Calculations on orthorhombic LaFeO3 (Pnma) (double counting: following, bands: pbesol, kelvin: 600, wavelength: 633) with PBEsol+DMFT at 600 K with no U on the anions yield a paramagnetic band gap in the DMFT optical calculation of 2.0 eV, a 633 nm optical reflectivity within DMFT of 16 %, an α_DMFT(λ = 633 nm) of 0.1 per μm, a photon energy at which an insulator's DMFT absorption coefficient reaches 5 μm⁻¹ of 3.2 eV and a DMFT solar absorptance of a 200 nm film of 10.4 %. With PBEsol+DMFT at 600 K with no U on the anions, we obtain for CaLa2CoO6 (calcium lanthanum cobalt oxide) (P21/c) (double counting: following, bands: pbesol, kelvin: 600, wavelength: 633) a paramagnetic band gap in the DMFT optical calculation of 0.4 eV, a 633 nm optical reflectivity within DMFT of 21 %, an α_DMFT(λ = 633 nm) of 6.4 per μm, a photon energy at which an insulator's DMFT absorption coefficient reaches 5 μm⁻¹ of 1.3 eV and a DMFT-calculated solar absorptivity of the insulator at a film thickness of 200 nm of 71 %.